First-principles data

Compound, Case, Method, Remark, ¹⁷O quadrupolar coupling constant C_Q [MHz], EFG asymmetry parameter η
non-crystalline InGaZnO4, "O atom (bonded to 2 In and 1 Zn; 2.97 Å from the defect) at interstitial H (charge +1; as a hydroxyl; nearest metals Zn at 2.3 Å, In at 2.5 Å, In at 2.6 Å, Ga at 2.8 Å and Zn at 3.0 Å)", DFT (r2SCAN), such values missed their lab check; a learned potential made the glass, 5.67, 0.41